Computed values

Within rev-vdW-DF2, W2TiMoTe8 (Pmm2) is found to have a heat of formation of -0.21 eV/atom.

Ni3AgSb2Bi (Cm) was studied in MACE-MPA-0 (machine-learned potential), where its heat of formation equals -0.04 eV/atom.

MoMnBr5 (C2/c) was studied in vdW-DF-C09 (remark: doubtful: it includes the strain energy of another functional's geometry), where its heat of formation equals -0.89 eV/atom.

Within LAK, Sn2SO5 (P-42_1c) (remark: doubtful: it includes the strain energy of another functional's geometry) is found to have a heat of formation of -1.58 eV/atom.